First-principles data

Ba2V3O8(OH) (space group P21/m, no. 11) was studied in harmonic phonons (r²SCAN+U, with PBEsol+U's Born charges), where its lowest optical phonon at Γ (negative if imaginary) by r2SCAN+U equals 13 cm⁻¹, its highest phonon at Γ without the LO shift by r2SCAN+U equals 3301 cm⁻¹, its lowest phonon among the waves that double the cell (negative if imaginary) by r2SCAN+U equals -6 cm⁻¹ and its top of the phonon spectrum by r2SCAN+U equals 3330 cm⁻¹.

Within harmonic phonons (r²SCAN+U, with PBEsol+U's Born charges), Sr2Co(BO3)2 (space group C2/m, no. 12) is found to have a lowest optical phonon at Γ (negative if imaginary) by r2SCAN+U of 111 cm⁻¹, a highest phonon at Γ without the LO shift by r2SCAN+U of 1257 cm⁻¹, a lowest phonon among the waves that double the cell (negative if imaginary) by r2SCAN+U of 68 cm⁻¹, a most imaginary phonon (negative, or 0 if there is none) by r2SCAN+U of 0 cm⁻¹, a top of the phonon spectrum by r2SCAN+U of 1372 cm⁻¹ and a mean phonon frequency by r2SCAN+U of 460 cm⁻¹.

CuHgMn2O6 (space group C2/m, no. 12) was studied in harmonic phonons (r²SCAN+U, with PBEsol+U's Born charges), where its lowest optical phonon at Γ (negative if imaginary) by r2SCAN+U equals 71 cm⁻¹, its highest phonon at Γ without the LO shift by r2SCAN+U equals 634 cm⁻¹, its lowest phonon among the waves that double the cell (negative if imaginary) by r2SCAN+U equals 32 cm⁻¹, its most imaginary phonon (negative, or 0 if there is none) by r2SCAN+U equals 0 cm⁻¹, its top of the phonon spectrum by r2SCAN+U equals 673 cm⁻¹ and its mean phonon frequency by r2SCAN+U equals 379 cm⁻¹.

BaPr2NiO5 (space group Immm, no. 71) (element: Ba) was studied in harmonic phonons (r²SCAN+U, with PBEsol+U's Born charges), where its lowest optical phonon at Γ (negative if imaginary) by r2SCAN+U equals 16 cm⁻¹, its highest phonon at Γ without the LO shift by r2SCAN+U equals 678 cm⁻¹, its lowest phonon among the waves that double the cell (negative if imaginary) by r2SCAN+U equals 8 cm⁻¹, its most imaginary phonon (negative, or 0 if there is none) by r2SCAN+U equals 0 cm⁻¹, its top of the phonon spectrum by r2SCAN+U equals 706 cm⁻¹ and its mean phonon frequency by r2SCAN+U equals 262 cm⁻¹.

Na3MoO4 (space group Pmn21, no. 31) was studied in harmonic phonons (r²SCAN+U, with PBEsol+U's Born charges), where its lowest optical phonon at Γ (negative if imaginary) by r2SCAN+U equals 90 cm⁻¹, its highest phonon at Γ without the LO shift by r2SCAN+U equals 810 cm⁻¹, its lowest phonon among the waves that double the cell (negative if imaginary) by r2SCAN+U equals 53 cm⁻¹, its most imaginary phonon (negative, or 0 if there is none) by r2SCAN+U equals 0 cm⁻¹, its top of the phonon spectrum by r2SCAN+U equals 815 cm⁻¹ and its mean phonon frequency by r2SCAN+U equals 305 cm⁻¹.

Within harmonic phonons (r²SCAN+U, with PBEsol+U's Born charges), Mg3MnO4 (space group Cmmm, no. 65) is found to have a lowest optical phonon at Γ (negative if imaginary) by r2SCAN+U of 188 cm⁻¹, a highest phonon at Γ without the LO shift by r2SCAN+U of 584 cm⁻¹, a lowest phonon among the waves that double the cell (negative if imaginary) by r2SCAN+U of 136 cm⁻¹, a most imaginary phonon (negative, or 0 if there is none) by r2SCAN+U of 0 cm⁻¹, a top of the phonon spectrum by r2SCAN+U of 662 cm⁻¹ and a mean phonon frequency by r2SCAN+U of 362 cm⁻¹.

Mg3FeO4 (space group C2/m, no. 12) (element: Mg) was studied in harmonic phonons (r²SCAN+U, with PBEsol+U's Born charges), where its lowest optical phonon at Γ (negative if imaginary) by r2SCAN+U equals 142 cm⁻¹, its highest phonon at Γ without the LO shift by r2SCAN+U equals 670 cm⁻¹, its lowest phonon among the waves that double the cell (negative if imaginary) by r2SCAN+U equals 69 cm⁻¹, its most imaginary phonon (negative, or 0 if there is none) by r2SCAN+U equals 0 cm⁻¹, its top of the phonon spectrum by r2SCAN+U equals 699 cm⁻¹ and its mean phonon frequency by r2SCAN+U equals 369 cm⁻¹.

Cu2NiTeO6 (space group I212121, no. 24) was studied in harmonic phonons (r²SCAN+U, with PBEsol+U's Born charges), where its lowest optical phonon at Γ (negative if imaginary) by r2SCAN+U equals 53 cm⁻¹, its highest phonon at Γ without the LO shift by r2SCAN+U equals 740 cm⁻¹, its lowest phonon among the waves that double the cell (negative if imaginary) by r2SCAN+U equals -10 cm⁻¹ and its top of the phonon spectrum by r2SCAN+U equals 749 cm⁻¹.

Within harmonic phonons (r²SCAN+U, with PBEsol+U's Born charges), SrFeTeO6 (space group C2, no. 5) is found to have a lowest optical phonon at Γ (negative if imaginary) by r2SCAN+U of 124 cm⁻¹, a highest phonon at Γ without the LO shift by r2SCAN+U of 716 cm⁻¹, a lowest phonon among the waves that double the cell (negative if imaginary) by r2SCAN+U of 31 cm⁻¹, a most imaginary phonon (negative, or 0 if there is none) by r2SCAN+U of 0 cm⁻¹, a top of the phonon spectrum by r2SCAN+U of 726 cm⁻¹ and a mean phonon frequency by r2SCAN+U of 368 cm⁻¹.

Within harmonic phonons (r²SCAN+U, with PBEsol+U's Born charges), Ba3Cu2O5 (space group Immm, no. 71) is found to have a lowest optical phonon at Γ (negative if imaginary) by r2SCAN+U of 69 cm⁻¹, a highest phonon at Γ without the LO shift by r2SCAN+U of 498 cm⁻¹, a lowest phonon among the waves that double the cell (negative if imaginary) by r2SCAN+U of 32 cm⁻¹, a most imaginary phonon (negative, or 0 if there is none) by r2SCAN+U of 0 cm⁻¹, a top of the phonon spectrum by r2SCAN+U of 538 cm⁻¹ and a mean phonon frequency by r2SCAN+U of 231 cm⁻¹.

Cr2Ta2O11 (space group R-3m, no. 166) was studied in r²SCAN+U+rVV10, harmonic, where its lowest optical phonon at Γ (negative if imaginary) by r2SCAN+U equals -29 cm⁻¹, its highest phonon at Γ without the LO shift by r2SCAN+U equals 1091 cm⁻¹, its lowest phonon among the waves that double the cell (negative if imaginary) by r2SCAN+U equals -55 cm⁻¹, its most imaginary phonon (negative, or 0 if there is none) by r2SCAN+U equals -55 cm⁻¹ and its top of the phonon spectrum by r2SCAN+U equals 1102 cm⁻¹.